the aqueous cleavage of the Si-Si bond of SiF3-Si(OH)3 (a cluster model of silicon) by HF2⁻, 3 further explicit waters, etchant at 1 mol/L, associative path
functional: ωB97M-V/C-PCM//B3LYP-D4
remark: this method missed its lab check
Gibbs energy of the reactant complex relative to the separated reactants (25 °C): 0.8 kJ/mol
Gibbs energy of the first intermediate relative to the separated reactants (adduct, 25 °C): -14.0 kJ/mol
Gibbs energy of the second transition state relative to the separated reactants (Si-F forms and H transfer, 25 °C): 1.2 kJ/mol
Gibbs energy of the second intermediate relative to the separated reactants (adduct, 25 °C): -6.4 kJ/mol
Gibbs energy of the third transition state relative to the separated reactants (Si-Si breaks, 25 °C): 29.7 kJ/mol
Gibbs energy of the third intermediate relative to the separated reactants (with the bond broken and a new group on the center, 25 °C): 21.5 kJ/mol

Si-Si bond of the silicon cluster model SiF3-SiF3 undergoing oxidation by H2O2 in aqueous solution, 3 additional explicit water molecules, 1 M etchant, stepwise oxidation
functional: LC-ωPBE-D3(BJ)/SMD//B3LYP-D4
remark: this method missed its lab check
Gibbs energy of the reactant complex relative to the separated reactants (25 °C): 8.8 kJ/mol
Gibbs energy of the first intermediate relative to the separated reactants (adduct, 25 °C): 6.7 kJ/mol
Gibbs energy of the second intermediate relative to the separated reactants (adduct, 25 °C): -19.2 kJ/mol
Gibbs energy of the third transition state relative to the separated reactants (H transfer, 25 °C): -9.4 kJ/mol
Gibbs energy of the third intermediate relative to the separated reactants (adduct, 25 °C): -15.4 kJ/mol
Gibbs energy of the fourth intermediate relative to the separated reactants (adduct, 25 °C): -7.4 kJ/mol

breaking by water, helped by NH3, of the Si-Si bond of an edge SiH(OH)-Si on a ten-atom silicon cage capped with H (a (100)-face cluster model of silicon), in aqueous solution, microsolvated by 3 additional H2O, c(etchant) = 1 mol/L, direct path without an adduct
functional: ωB97M-V/SMD//B3LYP-D4
remark: this method missed its lab check
Gibbs energy of the reactant complex relative to the separated reactants (25 °C): 19.5 kJ/mol
Gibbs energy of the first transition state relative to the separated reactants (Si-O forms, Si-Si breaks and H transfer, 25 °C): 47.3 kJ/mol
Gibbs energy of the intermediate relative to the separated reactants (with the bond broken and a new group on the center, 25 °C): 15.6 kJ/mol
Gibbs energy of the second transition state relative to the separated reactants (H transfer, 25 °C): 34.9 kJ/mol
Gibbs energy of the product complex relative to the separated reactants (25 °C): -59.2 kJ/mol

the aqueous cleavage of the Si-N bond of Si(OH)3-N(CH3)SiH3 (a cluster model of SiCN) by HF with H3O⁺, 3 further explicit waters, etchant at 1 mol/L, its parts already together, associative path
functional: ωB97M-V/SMD//B3LYP-D4
remark: this method missed its lab check
Gibbs energy of the reactant complex relative to the separated reactants (25 °C): 3.3 kJ/mol
Gibbs energy of the first transition state relative to the separated reactants (Si-F forms and H transfer, 25 °C): 11.0 kJ/mol
Gibbs energy of the intermediate relative to the separated reactants (adduct, 25 °C): -32.5 kJ/mol
Gibbs energy of the second transition state relative to the separated reactants (Si-N breaks, 25 °C): -9.9 kJ/mol
Gibbs energy of the product complex relative to the separated reactants (25 °C): -82.2 kJ/mol

H2F3⁻-mediated Si–N bond scission in the SiCN model cluster Si(CH3)(NH2)2-NHSiH3 in water, 1 M etchant, 3 more waters treated explicitly, associative channel
functional: r2SCAN-D4/SMD//B3LYP-D4
remark: this method missed its lab check
Gibbs energy of the reactant complex relative to the separated reactants (25 °C): -18.9 kJ/mol
Gibbs energy of the first transition state relative to the separated reactants (Si-F forms, 25 °C): 9.9 kJ/mol
Gibbs energy of the first intermediate relative to the separated reactants (adduct, 25 °C): -42.2 kJ/mol
Gibbs energy of the second transition state relative to the separated reactants (2 H transfers, 25 °C): -38.3 kJ/mol
Gibbs energy of the second intermediate relative to the separated reactants (adduct, 25 °C): -53.0 kJ/mol
Gibbs energy of the third transition state relative to the separated reactants (Si-F forms, 25 °C): -14.1 kJ/mol

Si(GeH3)(OH)2-GeH3 + HO2⁻ reaction in aqueous solution (Si–Ge bond oxidation, SiGe cluster model), 1 extra explicit H2O, etchant concentration 1 mol/L, multi-step oxidative route
functional: r2SCAN-D4/SMD//B3LYP-D4
remark: this method missed its lab check; with so few waters the separated reactants lie too high, so the etchant seems too reactive
Gibbs energy of the reactant complex relative to the separated reactants (25 °C): -21.7 kJ/mol
Gibbs energy of the first transition state relative to the separated reactants (Si-O forms, 25 °C): 9.1 kJ/mol
Gibbs energy of the intermediate relative to the separated reactants (adduct, 25 °C): -30.3 kJ/mol
Gibbs energy of the second transition state relative to the separated reactants (Ge-O forms, Si-Ge breaks, O-O breaks and H transfer, 25 °C): -36.5 kJ/mol
Gibbs energy of the product complex relative to the separated reactants (25 °C): -482.3 kJ/mol

aqueous Si–Si hydrolysis of the silicon model cluster SiH(SiH3)2–SiH3, pure water, 4 explicit water molecules added, direct reaction, no adduct formed
functional: LC-ωPBE-D3(BJ)/SMD//B3LYP-D4
remark: this method missed its lab check
Gibbs energy of the reactant complex relative to the separated reactants (25 °C): 24.4 kJ/mol
Gibbs energy of the transition state relative to the separated reactants (Si-O forms, Si-Si breaks and H transfer, 25 °C): 158.9 kJ/mol
Gibbs energy of the product complex relative to the separated reactants (25 °C): -20.9 kJ/mol

H3O⁺-mediated Si–Ge bond hydrolysis in SiH(GeH3)(OH)–GeH3 (SiGe cluster model) in aqueous solution, microsolvated by 3 additional H2O, c(etchant) = 1 mol/L, direct path without an adduct
functional: ωB97M-V/SMD//B3LYP-D4
remark: this method missed its lab check; probably too high, as the hydronium must stay beside the bond
Gibbs energy of the reactant complex relative to the separated reactants (25 °C): 28.8 kJ/mol
Gibbs energy of the first transition state relative to the separated reactants (Si-O forms, Si-Ge breaks and H transfer, 25 °C): 133.9 kJ/mol
Gibbs energy of the intermediate relative to the separated reactants (with the bond broken and a new group on the center, 25 °C): 119.0 kJ/mol
Gibbs energy of the product complex relative to the separated reactants (25 °C): -38.6 kJ/mol

Ge-Ge bond scission of the Ge model cluster GeH(GeH3)(OH)-GeH3 by F⁻ in the presence of NH4⁺ in water, direct mechanism with no adduct intermediate, 3 additional explicit waters, preformed etchant complex at 1 mol/L
functional: ωB97M-V/SMD//B3LYP-D4
remark: this method missed its lab check
Gibbs energy of the reactant complex relative to the separated reactants (25 °C): 20.8 kJ/mol
Gibbs energy of the first transition state relative to the separated reactants (Ge-F forms and Ge-Ge breaks, 25 °C): 108.9 kJ/mol
Gibbs energy of the first intermediate relative to the separated reactants (with the bond broken and a new group on the center, 25 °C): 106.4 kJ/mol
Gibbs energy of the second intermediate relative to the separated reactants (with the bond broken and a new group on the center, 25 °C): 111.8 kJ/mol
Gibbs energy of the third transition state relative to the separated reactants (H transfer, 25 °C): 123.9 kJ/mol
Gibbs energy of the product complex relative to the separated reactants (25 °C): 30.9 kJ/mol

OH⁻-mediated Zr–O bond scission in the ZrO2 model cluster Zr(OH)3-OZr(OH)3 in water, hydrolytic pathway, 1 M etchant, 3 added explicit waters
functional: LC-ωPBE-D3(BJ)/SMD//B3LYP-D4
remark: this method missed its lab check; includes the metal's uptake of water; the metal may hold too few waters; forms with a further bridge, which can be much lower, were left out
Gibbs energy of the reactant complex relative to the separated reactants (25 °C): -109.7 kJ/mol
Gibbs energy of the transition state relative to the separated reactants (Zr-O breaks, 25 °C): -62.0 kJ/mol

H3PO4-mediated Ta–O bond scission in the Ta2O5 model cluster TaO(OH)2-OTaO(OH)2 in water, 1 further explicit water, [etchant] = 1 M, path with the metal binding the incoming group first
functional: ωB97M-V/SMD//B3LYP-D4
remark: this method missed its lab check; includes the metal's uptake of water; the metal may hold too few waters; forms with a further bridge, which can be much lower, were left out
Gibbs energy of the reactant complex relative to the separated reactants (25 °C): -31.7 kJ/mol
Gibbs energy of the first intermediate relative to the separated reactants (with the bond whole and a new group other than water on the metal, 25 °C): -80.6 kJ/mol
Gibbs energy of the second transition state relative to the separated reactants (Ta-O forms and H transfer, 25 °C): -73.4 kJ/mol
Gibbs energy of the second intermediate relative to the separated reactants (with the bond whole and a new group other than water on the metal, 25 °C): -97.3 kJ/mol
Gibbs energy of the third transition state relative to the separated reactants (Ta-O breaks, 25 °C): -32.9 kJ/mol
Gibbs energy of the product complex relative to the separated reactants (25 °C): -45.4 kJ/mol

TaO(OH)2-OTaO(OH)2 + NH2OH(aq) (Ta–O cleavage, attack via the etchant's O, Ta2O5 cluster model), extra explicit waters: 3, etchant: 1 M, path: new group binds to the metal first
functional: LC-ωPBE-D3(BJ)/SMD//B3LYP-D4
remark: this method missed its lab check; includes the metal's uptake of water; the metal may hold too few waters; forms with a further bridge, which can be much lower, were left out
Gibbs energy of the reactant complex relative to the separated reactants (25 °C): -78.9 kJ/mol
Gibbs energy of the first transition state relative to the separated reactants (Ta-O forms and H transfer, 25 °C): -71.9 kJ/mol
Gibbs energy of the first intermediate relative to the separated reactants (with the bond whole and a new group other than water on the metal, 25 °C): -115.6 kJ/mol
Gibbs energy of the second transition state relative to the separated reactants (H transfer, 25 °C): -82.5 kJ/mol
Gibbs energy of the second intermediate relative to the separated reactants (with the bond whole and a new group other than water on the metal, 25 °C): -89.3 kJ/mol
Gibbs energy of the third transition state relative to the separated reactants (Ta-O breaks, 25 °C): -52.0 kJ/mol

Si-H bond of Si(OSiH3)2(SiH3)-H, a model cluster for native silicon oxide, oxidized by aqueous H2SO5, 3 additional explicit water molecules, 1 M preassociated etchant, stepwise oxidation
functional: ωB97M-V/C-PCM//B3LYP-D4
remark: this method missed its lab check
Gibbs energy of the reactant complex relative to the separated reactants (25 °C): 36.0 kJ/mol
Gibbs energy of the first transition state relative to the separated reactants (Si-O forms and 3 H transfers, 25 °C): 83.9 kJ/mol
Gibbs energy of the second transition state relative to the separated reactants (H-O forms, Si-H breaks, O-O breaks and 3 H transfers, 25 °C): 129.6 kJ/mol
Gibbs energy of the product complex relative to the separated reactants (25 °C): -435.2 kJ/mol

aqueous cleavage of the Ga-O bond of Ga(OH)2(H2O)-OZn(OH)(H2O)2 (a cluster model of an oxide of In, Ga, Zn or Sn, such as IGZO or ITO) by oxalic acid, extra explicit waters: 3, etchant: 1 M, path: new group binds to the metal first
functional: r2SCAN-D4/SMD//B3LYP-D4
remark: this method missed its lab check; includes the metal's uptake of water; the metal may hold too few waters; forms with a further bridge, which can be much lower, were left out
Gibbs energy of the reactant complex relative to the separated reactants (25 °C): -70.5 kJ/mol
Gibbs energy of the first transition state relative to the separated reactants (Ga-O forms, 25 °C): -34.3 kJ/mol
Gibbs energy of the second intermediate relative to the separated reactants (with the bond whole and a new group other than water on the metal, 25 °C): -93.2 kJ/mol
Gibbs energy of the third transition state relative to the separated reactants (Ga-O breaks and H transfer, 25 °C): -39.7 kJ/mol
Gibbs energy of the product complex relative to the separated reactants (25 °C): -74.0 kJ/mol

the aqueous oxidation of the Si-As bond of SiF3-AsH2 (a cluster model of arsenic-doped silicon) by H2O2, 3 further explicit waters, etchant at 1 mol/L, multistep oxidation
functional: LC-ωPBE-D3(BJ)/SMD//B3LYP-D4
remark: this method missed its lab check
Gibbs energy of the reactant complex relative to the separated reactants (25 °C): 36.2 kJ/mol
Gibbs energy of the first transition state relative to the separated reactants (Si-O forms and H transfer, 25 °C): 38.5 kJ/mol
Gibbs energy of the intermediate relative to the separated reactants (adduct, 25 °C): 33.3 kJ/mol
Gibbs energy of the second transition state relative to the separated reactants (As-O forms, Si-As breaks, O-O breaks and H transfer, 25 °C): 85.0 kJ/mol
Gibbs energy of the product complex relative to the separated reactants (25 °C): -377.7 kJ/mol

the aqueous cleavage of the Si-Si bond of SiH3-SiH3 (a cluster model of silicon) by HF2⁻, 4 further explicit waters, etchant at 1 mol/L, associative path
functional: PBE0-D3(BJ)/SMD//B3LYP-D4
remark: this method missed its lab check
Gibbs energy of the reactant complex relative to the separated reactants (25 °C): 27.7 kJ/mol
Gibbs energy of the first transition state relative to the separated reactants (Si-F forms, 25 °C): 71.6 kJ/mol
Gibbs energy of the first intermediate relative to the separated reactants (adduct, 25 °C): 57.4 kJ/mol
Gibbs energy of the second intermediate relative to the separated reactants (with the bond broken and a new group on the center, 25 °C): 90.6 kJ/mol
Gibbs energy of the third transition state relative to the separated reactants (2 H transfers, 25 °C): 97.9 kJ/mol
Gibbs energy of the product complex relative to the separated reactants (25 °C): -50.4 kJ/mol

aqueous cleavage of the Si-O bond in Si(OH)3-OH by H2O with help from HF, 1 M etchant, 3 more waters treated explicitly, associative channel
functional: DLPNO-CCSD(T)/CBS//B3LYP-D4 plus ωB97M-V/SMD solvation
remark: this method missed its lab check
Gibbs energy of the reactant complex relative to the separated reactants (25 °C): 22.9 kJ/mol
Gibbs energy of the first transition state relative to the separated reactants (Si-O forms, 25 °C): 68.9 kJ/mol
Gibbs energy of the first intermediate relative to the separated reactants (adduct, 25 °C): 68.3 kJ/mol
Gibbs energy of the second intermediate relative to the separated reactants (adduct, 25 °C): 88.5 kJ/mol
Gibbs energy of the third intermediate relative to the separated reactants (adduct, 25 °C): 68.0 kJ/mol
Gibbs energy of the product complex relative to the separated reactants (25 °C): 20.3 kJ/mol

acidic Ti–N hydrolysis of TiF3-NH2 (oxidized Ti nitride surface cluster) with H3O⁺(aq), hydrolytic pathway, 1 M etchant, 3 added explicit waters
functional: ωB97M-V/SMD//B3LYP-D4
remark: this method missed its lab check; includes the metal's uptake of water; the metal may hold too few waters
Gibbs energy of the reactant complex relative to the separated reactants (25 °C): -91.8 kJ/mol
Gibbs energy of the transition state relative to the separated reactants (Ti-N breaks, 25 °C): -31.3 kJ/mol
Gibbs energy of the product complex relative to the separated reactants (25 °C): -123.8 kJ/mol

aqueous cleavage of the Si-O bond of Si(OSiH3)2(O⁻)-OSiH3 (a cluster model of SiO2 in an alkali) by HF with H3O⁺, extra explicit H2O: 3, etchant: 1 mol/L, preassociated, mechanism: associative
functional: ωB97M-V/C-PCM//B3LYP-D4
remark: this method missed its lab check
Gibbs energy of the reactant complex relative to the separated reactants (25 °C): -102.5 kJ/mol
Gibbs energy of the first transition state relative to the separated reactants (Si-F forms and H transfer, 25 °C): -58.4 kJ/mol
Gibbs energy of the first intermediate relative to the separated reactants (adduct, 25 °C): -76.7 kJ/mol
Gibbs energy of the second intermediate relative to the separated reactants (adduct, 25 °C): -78.2 kJ/mol
Gibbs energy of the product complex relative to the separated reactants (25 °C): -102.2 kJ/mol

the aqueous cleavage of the Si-Si bond of Si(OH)3-SiH2CH3 (a cluster model of carbon-doped silicon) by water, 3 further explicit waters, in pure water, associative path
functional: ωB97M-V/C-PCM//B3LYP-D4
remark: this method missed its lab check
Gibbs energy of the reactant complex relative to the separated reactants (25 °C): 17.7 kJ/mol
Gibbs energy of the first transition state relative to the separated reactants (Si-O forms and 3 H transfers, 25 °C): 114.7 kJ/mol
Gibbs energy of the intermediate relative to the separated reactants (adduct, 25 °C): 55.7 kJ/mol
Gibbs energy of the second transition state relative to the separated reactants (Si-Si breaks and 4 H transfers, 25 °C): 130.2 kJ/mol
Gibbs energy of the product complex relative to the separated reactants (25 °C): -102.3 kJ/mol

OH⁻-mediated Ge–Si bond scission in the SiGe model cluster GeH2F-SiH3 in water, 1 M etchant, 3 more waters treated explicitly, associative channel
functional: DLPNO-CCSD(T)/CBS//B3LYP-D4 plus ωB97M-V/SMD solvation
remark: this method missed its lab check
Gibbs energy of the reactant complex relative to the separated reactants (25 °C): 31.1 kJ/mol
Gibbs energy of the first intermediate relative to the separated reactants (adduct, 25 °C): -2.3 kJ/mol
Gibbs energy of the second intermediate relative to the separated reactants (with the bond broken and a new group on the center, 25 °C): 78.5 kJ/mol
Gibbs energy of the third intermediate relative to the separated reactants (with the bond broken and a new group on the center, 25 °C): 90.5 kJ/mol
Gibbs energy of the fourth transition state relative to the separated reactants (H transfer, 25 °C): 99.5 kJ/mol
Gibbs energy of the product complex relative to the separated reactants (25 °C): -17.5 kJ/mol

the aqueous cleavage of the Si-O bond of Si(OH)2F-OSiH3 (a cluster model of SiO2) by F⁻, 6 further explicit waters, etchant at 1 mol/L, associative path
functional: ωB97M-V/C-PCM//B3LYP-D4
remark: this method missed its lab check
Gibbs energy of the reactant complex relative to the separated reactants (25 °C): 0.0 kJ/mol
Gibbs energy of the first transition state relative to the separated reactants (Si-F forms, 25 °C): 19.5 kJ/mol
Gibbs energy of the intermediate relative to the separated reactants (adduct, 25 °C): -8.2 kJ/mol
Gibbs energy of the second transition state relative to the separated reactants (Si-O breaks, 25 °C): 51.2 kJ/mol
Gibbs energy of the product complex relative to the separated reactants (25 °C): 15.9 kJ/mol

HF2⁻-mediated Ga–O bond scission in the Ga2O3 model cluster GaCl2(H2O)-OGa(OH)2(H2O) in water, extra explicit waters: 3, etchant: 1 M, path: new group binds to the metal first
functional: r2SCAN-D4/SMD//B3LYP-D4
remark: this method missed its lab check; includes the metal's uptake of water; the metal may hold too few waters; forms with a further bridge, which can be much lower, were left out
Gibbs energy of the reactant complex relative to the separated reactants (25 °C): -21.2 kJ/mol
Gibbs energy of the first transition state relative to the separated reactants (Ga-F forms, 25 °C): -4.0 kJ/mol
Gibbs energy of the first intermediate relative to the separated reactants (with the bond whole and a new group other than water on the metal, 25 °C): -34.2 kJ/mol
Gibbs energy of the second transition state relative to the separated reactants (Ga-F forms and H transfer, 25 °C): -14.8 kJ/mol
Gibbs energy of the second intermediate relative to the separated reactants (with the bond whole and a new group other than water on the metal, 25 °C): -42.3 kJ/mol
Gibbs energy of the third transition state relative to the separated reactants (Ga-O breaks, 25 °C): -14.9 kJ/mol

Si–C bond cleavage in the SiC or SiCO cluster model SiF3-CH2SiH3 by H3PO4 in aqueous solution, 1 M etchant, 3 more waters treated explicitly, associative channel
functional: ωB97M-V/SMD//B3LYP-D4
remark: this method missed its lab check
Gibbs energy of the reactant complex relative to the separated reactants (25 °C): 31.2 kJ/mol
Gibbs energy of the first transition state relative to the separated reactants (2 Si-O bonds form, 25 °C): 77.6 kJ/mol
Gibbs energy of the intermediate relative to the separated reactants (adduct, 25 °C): 53.4 kJ/mol
Gibbs energy of the second transition state relative to the separated reactants (Si-C breaks and H transfer, 25 °C): 149.5 kJ/mol
Gibbs energy of the product complex relative to the separated reactants (25 °C): -58.9 kJ/mol

HF2⁻(aq) cleavage of the Si-O linkage in SiF3-OAl(OH)3⁻, a cluster representing Al silicate, 1 M etchant, 3 more waters treated explicitly, associative channel
functional: PBE0-D3(BJ)/SMD//B3LYP-D4
remark: this method missed its lab check; continuum solvation is poor at so high a charge; includes the metal's uptake of water; the metal may hold too few waters; forms with a further bridge, which can be much lower, were left out
Gibbs energy of the reactant complex relative to the separated reactants (25 °C): 19.3 kJ/mol
Gibbs energy of the first transition state relative to the separated reactants (Si-F forms, 25 °C): 37.6 kJ/mol
Gibbs energy of the first intermediate relative to the separated reactants (adduct, 25 °C): 2.2 kJ/mol
Gibbs energy of the second transition state relative to the separated reactants (Si-O forms and H transfer, 25 °C): 33.0 kJ/mol
Gibbs energy of the second intermediate relative to the separated reactants (adduct, 25 °C): 8.8 kJ/mol
Gibbs energy of the third transition state relative to the separated reactants (H transfer, 25 °C): 12.9 kJ/mol

H3O⁺-mediated Si–O bond hydrolysis in SiH2(GeH3)–OH (SiGe cluster model) in aqueous solution, 1 M etchant, 3 more waters treated explicitly, associative channel
functional: ωB97M-V/C-PCM//B3LYP-D4
remark: this method missed its lab check; probably too high, as the hydronium must stay beside the bond
Gibbs energy of the reactant complex relative to the separated reactants (25 °C): 39.8 kJ/mol
Gibbs energy of the intermediate relative to the separated reactants (adduct, 25 °C): 45.4 kJ/mol
Gibbs energy of the product complex relative to the separated reactants (25 °C): 36.8 kJ/mol

the aqueous cleavage of the Si-O bond of Si(OSiH3)3-OH (a cluster model of SiO2) by water (helped by NH4⁺), 3 further explicit waters, etchant at 1 mol/L, associative path
functional: LC-ωPBE-D3(BJ)/SMD//B3LYP-D4
remark: this method missed its lab check
Gibbs energy of the reactant complex relative to the separated reactants (25 °C): 27.9 kJ/mol
Gibbs energy of the first transition state relative to the separated reactants (Si-O forms and 2 H transfers, 25 °C): 88.4 kJ/mol
Gibbs energy of the intermediate relative to the separated reactants (adduct, 25 °C): 87.6 kJ/mol
Gibbs energy of the product complex relative to the separated reactants (25 °C): 26.6 kJ/mol

hydrolytic cleavage of the Si-C bond in aqueous Si(OH)3-CH3 (a cluster representing a low-k OSG dielectric), pure water, 4 explicit water molecules added, direct reaction, no adduct formed
functional: DLPNO-CCSD(T)/CBS//B3LYP-D4 plus ωB97M-V/SMD solvation
remark: this method missed its lab check
Gibbs energy of the reactant complex relative to the separated reactants (25 °C): 16.9 kJ/mol
Gibbs energy of the transition state relative to the separated reactants (Si-O forms, Si-C breaks and 2 H transfers, 25 °C): 219.0 kJ/mol
Gibbs energy of the product complex relative to the separated reactants (25 °C): -70.8 kJ/mol

the aqueous cleavage of the Si-O bond of SiF3-OSiH3 (a cluster model of SiO2) by HF, 4 further explicit waters, etchant at 1 mol/L, associative path
functional: ωB97M-V/SMD//B3LYP-D4
remark: this method missed its lab check
Gibbs energy of the reactant complex relative to the separated reactants (25 °C): 22.7 kJ/mol
Gibbs energy of the first intermediate relative to the separated reactants (adduct, 25 °C): -5.1 kJ/mol
Gibbs energy of the second transition state relative to the separated reactants (Si-O forms, 25 °C): 12.1 kJ/mol
Gibbs energy of the second intermediate relative to the separated reactants (adduct, 25 °C): 3.5 kJ/mol
Gibbs energy of the third intermediate relative to the separated reactants (adduct, 25 °C): -8.1 kJ/mol
Gibbs energy of the fourth transition state relative to the separated reactants (Si-O breaks, 25 °C): 18.5 kJ/mol

the aqueous cleavage of the W-O bond of WO2(OH)-OWO2OH (a cluster model of WO3) by HF, 6 further explicit waters, etchant at 1 mol/L, a path on which the metal first binds the new group
functional: ωB97M-V/C-PCM//B3LYP-D4
remark: this method missed its lab check; includes the metal's uptake of water; the metal may hold too few waters; forms with a further bridge, which can be much lower, were left out
Gibbs energy of the reactant complex relative to the separated reactants (25 °C): -99.1 kJ/mol
Gibbs energy of the first transition state relative to the separated reactants (W-F forms and H transfer, 25 °C): -68.0 kJ/mol
Gibbs energy of the first intermediate relative to the separated reactants (with the bond whole and a new group other than water on the metal, 25 °C): -131.4 kJ/mol
Gibbs energy of the second transition state relative to the separated reactants (H transfer, 25 °C): -75.9 kJ/mol
Gibbs energy of the second intermediate relative to the separated reactants (with the bond whole and a new group other than water on the metal, 25 °C): -108.9 kJ/mol
Gibbs energy of the third transition state relative to the separated reactants (W-O breaks, 25 °C): -59.0 kJ/mol

H3O⁺-promoted hydrolysis of the Si–O bond in the Ga silicate model cluster SiF3-OGa(OH)2(H2O) in water, 1 M etchant, 3 more waters treated explicitly, associative channel
functional: PBE0-D3(BJ)/SMD//B3LYP-D4
remark: this method missed its lab check; includes the metal's uptake of water; the metal may hold too few waters; forms with a further bridge, which can be much lower, were left out
Gibbs energy of the reactant complex relative to the separated reactants (25 °C): -13.1 kJ/mol
Gibbs energy of the first transition state relative to the separated reactants (Si-O forms, 25 °C): 21.8 kJ/mol
Gibbs energy of the first intermediate relative to the separated reactants (adduct, 25 °C): 18.3 kJ/mol
Gibbs energy of the second intermediate relative to the separated reactants (adduct, 25 °C): 4.7 kJ/mol
Gibbs energy of the third transition state relative to the separated reactants (2 H transfers, 25 °C): 24.1 kJ/mol
Gibbs energy of the third intermediate relative to the separated reactants (adduct, 25 °C): 9.0 kJ/mol

Al–O bond-breaking step in the wet etching of Al2O3 (modeled by the Al(OH)2(H2O)-OAl(OH)2(H2O) cluster) by CH3COOH(aq), extra explicit waters: 3, etchant: 1 M, path: new group binds to the metal first
functional: LC-ωPBE-D3(BJ)/SMD//B3LYP-D4
remark: this method missed its lab check; includes the metal's uptake of water; the metal may hold too few waters; forms with a further bridge, which can be much lower, were left out
Gibbs energy of the reactant complex relative to the separated reactants (25 °C): -22.5 kJ/mol
Gibbs energy of the first transition state relative to the separated reactants (Al-O forms, 25 °C): -0.3 kJ/mol
Gibbs energy of the intermediate relative to the separated reactants (with the bond whole and a new group other than water on the metal, 25 °C): -41.2 kJ/mol
Gibbs energy of the second transition state relative to the separated reactants (Al-O breaks, 25 °C): 14.1 kJ/mol
Gibbs energy of the product complex relative to the separated reactants (25 °C): -23.9 kJ/mol